Simulation summary

Fe2ScNbO6 (space group P1) by r2SCAN+U => ΔEf -2.63 eV atom⁻¹
LiFeP2O7 (space group P21) by r2SCAN+U => magnetic moment 0.00 μB/atom